Calculated properties

Te replacing Br (Te_Br) in Na3OBr (Pm-3m) (1 out of 8) was studied in DFT (PBE), where its a-axis length equals 4.630 angstrom, its average distance from the impurity site to the 12 nearest atoms equals 3.244 angstrom and its change in average atomic volume equals 1.318 %.
The (001) surface plane of Ta2HfSi6 (C222) (thickness t = 19.9 Å) was studied in DFT (PBE), where its DOS within ~0.2 eV of EF equals 0.388 states/eV per atom.
Within HSE06@PBE, a two-dimensional (2D) nanosheet of W4Se7S (R3m) (2 layers thick) (remark: doubtful) is found to have a CBM depth below vacuum of 3.21 eV.
A two-dimensional (2D) nanosheet of AlIn7Ga4Te2Se10 was studied in PBE+D4 (remark: doubtful), where its valence band maximum below the vacuum level equals 5.70 eV.
HfSn3S2Se6 (P3m1) was studied in PBE+D3(BJ), where its a-axis length equals 3.768 angstrom and its c lattice constant equals 23.98 angstrom.
Within r2SCAN meta-GGA, neutral F in an interstitial position (F_i) in zincblende SiGe (F-43m) (32-atom supercell) (remark: doubtful) is found to have a net μ_spin per cell of 0.177 μ_B and a highest spin magnetic moment among all atomic sites of 0.010 μ_B.
CrO3 (Ama2) was studied in DFT-LDA, where its calculated largest eigenvalue gap in the neighborhood of the Fermi level equals 1.878 eV and its calculated ε(lowest unoccupied) − ε(highest occupied) equals 1.878 eV. Experiment gives it a band gap of 2.0 eV.
Within DFT-LDA, the (11-20) surface of Ga2Al2PAs3 (R3m) (9.8 Å film) is found to have a CBM depth below vacuum of 4.69 eV.
Within DFT (PBE), InGaAlAs3 (Imm2) is found to have a calculated smallest valence-to-conduction band gap at the same k-point of 0.297 eV.
Within HSE06@PBE, a sheet of InGaSeTe (P3m1) (1 layer) (remark: doubtful) is found to have a CBM depth below vacuum of 3.42 eV.
Sn2Ge5Si (R3m) was studied in DFT (PBEsol), where its DOS within ~0.4 eV of EF equals 0.075 states/eV per atom.
Within DFT (PBEsol), Ga2Al2GeO8 (C2/m) is found to have a formation enthalpy of -2.35 eV atom⁻¹.
Al12AgAu3 (Im-3m) was studied in EAM (force field), where its speed of sound (shear waves, polycrystal) equals 1.964 km/s and its Debye temperature (elastic) equals 257.6 K.
Ca2N (R-3m) was studied in r²SCAN+D3(BJ), where its DOS within ~0.2 eV of EF equals 0.268 states/eV per atom and its average band velocity magnitude at EF equals 5.158 10⁵ m/s.
Within PET-OMat-S (machine-learned potential), AlGa3SbAs3 (R3m) is found to have a bulk modulus of 56 GPa.
Within DFT-LDA, Sr2HfTiO6 (I4/m) is found to have a formation enthalpy of -3.70 eV atom⁻¹.